HSE06 hybrid DFT predicts that monoclinic Hg3 K6 O1 (C2/m) (at 1 GPa) has a density of states within about 0.2 eV of the Fermi level of 0.440 states/eV per atom. DFT (PBEsol) predicts that monoclinic Cl2 I1 N1 Ni3 (Pm) has a density of states within about 0.2 eV of the Fermi level of 0.505 states/eV per atom, a spin polarisation near the Fermi level of -11.02 % and a largest spin moment on one atom of 0.566 μB. DFT (PBEsol) gives rhombohedral Ba1 Hg1 In1 Pd1 (R3m) a density of states within about 0.2 eV of the Fermi level of 0.594 states/eV per atom and a mean Fermi velocity of 4.723 10⁵ m/s. HSE06 hybrid DFT predicts that Ti3N2 (R-3c) (on the lattice of Zr3N2) has a density of states within about 0.2 eV of the Fermi level of 0.403 states/eV per atom. SOGGA gives hexagonal Ag1 Al1 Zr1 (P-6m2) a density of states within about 0.2 eV of the Fermi level of 0.708 states/eV per atom, a mean Fermi velocity of 3.554 10⁵ m/s, a shear modulus (Hill average) of 63.99 GPa, a Young's modulus (Hill average) of 163.1 GPa, an elastic constant C11 of 225.9 GPa and an elastic constant C12 of 79.59 GPa. WC predicts that WPtCd (P4/nmm) (-1.5% biaxial strain in the (001) plane) has a density of states within about 0.2 eV of the Fermi level of 0.421 states/eV per atom. HSE06 hybrid DFT predicts that Ga (Cmcm) has a density of states within about 0.2 eV of the Fermi level of 0.312 states/eV per atom and a mean Fermi velocity of 14.82 10⁵ m/s. DFT-LDA gives BaPt3O6 (Cmmm) a density of states within about 0.2 eV of the Fermi level of 0.292 states/eV per atom.